{"formula": "GaInN2", "sg": "P3m1, trigonal", "case": "-1% uniaxial strain along [0001]", "xc": "revPBE", "electron band mass [m_0]": 0.07}
{"formula": "AlInP2", "sg": "P-4m2, tetragonal", "xc": "PBEsol+D3(BJ)", "harmonic mean of the directional hole effective masses [m_0]": 0.233}
{"formula": "Ga3B2Sb5", "sg": "R3m", "xc": "DFT-PBEsol", "ΔEf [eV atom⁻¹]": 0.23}
{"formula": "AlGa2O6Sc", "sg": "Cm, monoclinic", "xc": "DFT (LDA)", "computed direct gap Eg,dir [eV]": 3.260}